[DFT-r2SCAN] TiBaS2O (P4/mmm, #123): density = 4.576 g/cm³, mean distance to the nearest neighbour = 2.401 Å, mean distance from O to its 2 nearest neighbours = 1.927 Å, mean distance from S to its 2 nearest neighbours = 2.499 Å
[DFT-PBEsol] GaGdMg (P-62m, #189), (10-10) surface, 6.3 Å film: mean distance to the nearest neighbour = 2.823 Å, distance between the film's outermost nuclei = 4.929 Å, shortest distance between two atoms = 2.734 Å